intermetallic ZrAgGa [P-6m2, No. 187] by DFT (r2SCAN) -> volume 18 Å³ per atom
Sn5Si2C [P3m1, No. 156] by DFT (PBEsol) -> volume 26 Å³ per atom
intermetallic ScZrRhCu [F-43m, No. 216], at 3 GPa by PET-OMAD-S (machine-learned potential) -> volume 16 Å³ per atom
ordered Cd0.2Zn0.8Se0.8Te0.2 [R3m, No. 160], at 1.5 GPa by r2SCANh+SOC -> volume 24 Å³ per atom